DFT results

B3LYP-D4/C-PCM with no outer waters gives aqueous [Zr(NO2)(OH)3(H2O)2] (distorted octahedral, singlet, ligand bound by 1 O; ligand, in any protonation state: nitrite) a Zr–O(ligand) bond length of 2.296 angstrom, a shortest bond distance r(Zr–OH) of 1.987 angstrom, a longest Zr–OH bond length of 1.993 angstrom, a distance from Zr to the nearest coordinated water oxygen of 2.284 angstrom and a maximum Zr–O distance to coordinated water of 2.338 angstrom.